ordered In0.5Al0.5P (space group P-4m2, No. 115) was studied in GGA-PBEsol, where its volume equals 22.7 Å³/atom.